DFT results

GaIr3Y2 (R-3m) was studied in DFT-PBEsol, where its V/N equals 17.5 Å³/atom.

HgKPRb (P63mc) was studied in DFT-r2SCAN (remark: without LO-TO splitting), where its maximum zone-center phonon frequency (no LO-TO splitting) equals 142 1/cm.